Computed values

rutile TiO$_{2}$ supercell (8 formula units) containing 1 oxygen vacancy and 1 Zn substituting for Ti, minimum-energy configuration among those examined, no residual stress, sp. gr. Cm by DFT-LDA (remark: not checked against measurements) => calculated band gap 2.24 eV
Ge substitutional at the Sn site of freestanding single-layer SnO by r2SCAN+rVV10 with spin–orbit coupling (remark: one charge is never the lowest in HSE06 (negative U); such values missed their lab check) => transition level above valence band (+1/0) 0.08 eV, transition level below conduction band (+1/0) 3.33 eV, transition level relative to the vacuum level (+1/0) -5.78 eV
intermediate in the aqueous oxidation of the Ge-Sn bond of Ge(OH)3-SnH3 (a cluster model of GeSn) by peracetic acid, 3 further explicit waters, etchant at 1 mol/L, multistep oxidation; at this point: with the bond broken and nothing in its place by B3LYP-D4/C-PCM => Ge-Sn distance (bond to the leaving group) 5.589 Å
low-density a-InGaZnO$_{4}$ (ρ = 5.53 g/cm³), O atom (of a hydroxyl; neighbours In at 2.10 Å (which has 5 O), In at 2.10 Å (6 O); H at 0.990 Å; 0.99 Å from the defect) at interstitial H (charge +1; as a hydroxyl; nearest metals Ga at 2.5 Å, In at 2.7 Å, In at 2.7 Å, In at 2.8 Å and Zn at 3.1 Å), convolved with a 1 eV broadening function, energies calibrated on the observed peak of ZnO by r2SCAN with half a core hole (remark: not checked against measurements; a learned potential made the glass) => peak cross-section of the O K-edge absorption (1st of 2 peaks) 0.59 Mb, peak cross-section of the O K-edge absorption (2nd of 2 peaks) 1.37 Mb
gas-phase protolysis NiCp2 + N2H4 → Ni(NH2NH)Cp + CpH by transition-state theory with Eckart tunneling on PW6B95-D3(BJ)//ωB97X-D3(BJ) (remark: the same calculation in ωB97M-V missed its lab check on rates; needs a change of spin, so may be far slower) => log10 of the rate constant in cm³ molecule⁻¹ s⁻¹ (100 °C, triplet path, high-pressure limit) -33.2, log10 of the rate constant in cm³ molecule⁻¹ s⁻¹ (200 °C, triplet path, high-pressure limit) -29.0, log10 of the rate constant in cm³ molecule⁻¹ s⁻¹ (300 °C, triplet path, high-pressure limit) -26.3, log10 of the rate constant in cm³ molecule⁻¹ s⁻¹ (400 °C, triplet path, high-pressure limit) -24.3
bare W(110), reaction HfCl4 → HfCl3* + Cl* at a full inhibitor layer of N,N-dimethylaniline (bound by PhNMe2 → C8H10N* + ½ H2; 2.0 per nm²), less one molecule per cell,, 1.48 nm² cell by optB88-vdW//r2SCAN+rVV10 (remark: not checked against measurements) => reaction energy (from the separated reactants to the adsorbed products) -2.91 eV
gaseous InH3(CO), name: carbonyltrihydridoindium by ωB97M-V without VV10//ωB97X-D3(BJ) => dipole moment 1.57 D
aminated monoclinic HfO2(001), with 3.8 bridging NH2 and 3.8 bridging OH per nm², adsorbed product of the step N-H* + SiMe3(NMe2) → N-SiMe3* + HNMe2, coverage 0.95 per nm² by r2SCAN on r2SCAN+rVV10 geometries (remark: the surface is metastable, as it has a lower form; the product may have lower forms) => shift of the vacuum level by the adsorbate (relative to the adsorbate-free surface) 0.14 eV
interstitial C inside the layer in free-standing monolayer 1T-SnS2 by dielectric-dependent range-separated hybrid r2SCAN (remark: the same atoms are lower as another defect; a charge is only barely stable; such values missed their lab check) => transition level above valence band (-1/-2) 3.51 eV, transition level below conduction band (-1/-2) 0.08 eV, transition level relative to the vacuum level (-1/-2) -4.52 eV
CH$_{3}$OH* dissociation to CH$_{3}$O* + H* on the IrAl(110) surface exposing both Al and Ir by optB88-vdW//rev-vdW-DF2 (remark: not checked against measurements) => reaction energy (each species adsorbed separately) -0.69 eV
dissociative electron attachment to gas-phase SnOBr$_{2}$ yielding SnBr$_{2}$⁻ + O by CCSD(T)//ωB97X-D3(BJ) (remark: not checked against measurements) => thermochemical threshold energy at 0 K 0.77 eV
L12 ZrRh$_{3}$ by r2SCAN with spin–orbit coupling (remark: not checked against measurements) => squared Drude plasma energy 37.0 eV²
Mo(110) surface with a 1/2 ML (2×1) oxygen overlayer in threefold sites, Cl atom (bonded to Ta; Cl-Ta 2.30 Å) of intact adsorbed TaCl5, coverage 0.89 × 10¹⁴ cm⁻² by RPBE ΔSCF on r2SCAN+rVV10 geometries (remark: not checked against measurements; at best metastable, as a reacted form is lower; a charge-transfer final state, so the main line may lie higher) => core-level Cl 2p3/2 binding-energy shift (relative to Cl bonded to Ta in gaseous TaCl5, 2.27 Å from its heavy neighbour, after adding the adsorbate-free surface's work function) -2.49 eV
cubic indium oxide, oxygen–oxygen complex (O$_\text{i}$–O$_\text{i}$), charge +1, spin 1/2, about C1 symmetry, nucleus: O with 1 O at 1.33 Å and 2 In at 2.23 to 2.28 Å, 1.33 Å from the atom with the most spin by r2SCAN on HSE06 geometries (remark: in a test radical the isotropic part was over 25% off the all-electron value) => isotropic ¹⁷O hyperfine coupling a -42.4 MHz, axial ¹⁷O hyperfine coupling b (A∥ = a + 2b) -57.5 MHz
amorphous HfSiO$_{4}$ network, reaction Hf-O + NH3 → Hf-NH2 + H-O of one molecule with one Hf-O bond, at one 2.11 Å bond picked as typical, with the attacked Hf bonded to 6 O, and the leaving O to 1 Si and 2 Hf at angles of 92° and 135° to the bond, in the product by r2SCAN+rVV10 (remark: a learned potential made the glass; other bonds change too; the attacked bond doesn't fully break) => Bader charge of the attacked Hf 2.66 e, Bader charge of the leaving O -1.43 e, Bader charge of the molecule's N -1.40 e, Bader charge of the transferred H 0.65 e
hydroxylated monoclinic ZrO$_{2}$($\bar{1}$11) with 4.5 bridging OH nm⁻², bis(ethylcyclopentadienyl)ruthenium adsorbed on a full inhibitor layer of acetylacetone (enol) (bound by Hacac + OH* → C5H7O2* + H2O; 3.0 per nm²), less one molecule per cell,, 1.33 nm² supercell by optB88-vdW//r2SCAN+rVV10 (remark: not checked against measurements; the reference layer relaxed to a lower form) => molecular adsorption energy (negative if bound) -1.13 eV